Formula	Space group	Case	Theory	Calculated smallest direct gap [eV]
PbH3F2NOS	P-1	at 0.5 GPa	DFT (LDA)	4.168
BaAg2ZrTeS2Se	P1	-	hybrid DFT (HSE06)	2.221